DFT results

We ran DFT-r2SCAN on Cr4AlC2P [P-6m2] and found that its d_NN(Cr–C) is 1.99 Å, its d_NN(Cr–P) is 2.39 Å and its d_NN(Cr–Al) is 2.70 Å.
We ran r2SCAN+rVV10 on Sr4RhBr5 [C2/m] and found that its d_NN(Sr–Rh) is 2.94 Å and its d_NN(Sr–Br) is 3.02 Å.
We ran DFT-r2SCAN on CoPd3Ge4 [Pm] and found that its d_NN(Co–Ge) is 2.40 Å and its d_NN(Pd–Ge) is 2.41 Å.
We ran r2SCAN+rVV10 on CsCu2I2Cl [P21/m] and found that its d_NN(Cu–Cl) is 2.38 Å, its d_NN(Cu–I) is 2.59 Å and its d_NN(Cs–Cl) is 3.49 Å.
When Cr3PdP4 [Pm] is calculated with DFT-r2SCAN, the d_NN(Cr–P) is 2.32 Å and the d_NN(Pd–P) is 2.42 Å.
We ran DFT-r2SCAN on La2Ni4AlGe3 [P-4m2] and found that its d_NN(Ni–Ge) is 2.41 Å, its d_NN(Ni–Al) is 2.44 Å and its d_NN(La–Ni) is 3.18 Å.
We ran DFT-r2SCAN on Ti3Fe2Be [P4/mmm] and found that its d_NN(Ti–Fe) is 2.53 Å and its d_NN(Ti–Be) is 2.54 Å.
When Y8IrPd2 [C2/m] is calculated with DFT-r2SCAN, the d_NN(Y–Pd) is 2.78 Å and the d_NN(Y–Ir) is 2.92 Å.
We ran r2SCAN+U on KLuCoO3 [Cmcm] and found that its d_NN(Co–O) is 1.91 Å, its d_NN(Lu–O) is 2.24 Å and its d_NN(K–O) is 2.83 Å.
We ran r2SCAN+rVV10 on C18H30Cl2O2P2PtS2 [P-1] and found that its d_NN(H–O) is 0.98 Å, its d_NN(H–C) is 1.08 Å, its distance between nearest carbon atoms is 1.37 Å, its d_NN(P–O) is 1.61 Å, its d_NN(C–S) is 1.72 Å and its d_NN(H–Cl) is 2.11 Å.
We ran r2SCAN+rVV10 on C16H22N8O [C2] and found that its d_NN(H–O) is 1.00 Å, its d_NN(H–N) is 1.02 Å, its d_NN(C–H) is 1.08 Å, its d_NN(C–N) is 1.33 Å and its distance between nearest nitrogen atoms is 1.36 Å.
We ran DFT-r2SCAN on Sc4NiRu2In [R-3m] and found that its d_NN(Sc–Ni) is 2.66 Å, its d_NN(Sc–Ru) is 2.73 Å and its d_NN(Sc–In) is 2.89 Å.
When FrTlAs [P-1] is calculated with r2SCAN+rVV10, the distance between nearest arsenic atoms is 2.46 Å, the d_NN(Tl–As) is 2.94 Å and the d_NN(Fr–As) is 3.59 Å.
When LiCoBr3 [Ama2] is calculated with r2SCAN+U+rVV10, the d_NN(Co–Br) is 2.38 Å and the d_NN(Li–Br) is 2.64 Å.
We ran r2SCAN+U on MgCoMnO4 [P2/m] and found that its d_NN(Mn–O) is 1.90 Å, its d_NN(Mg–O) is 2.08 Å and its d_NN(Co–O) is 2.12 Å.
When C6H5BrN2O [P2_1/c] is calculated with r2SCAN+rVV10, the d_NN(H–N) is 1.02 Å, the d_NN(C–H) is 1.08 Å, the d_NN(C–O) is 1.24 Å, the d_NN(C–N) is 1.31 Å and the d_NN(C–Br) is 1.92 Å.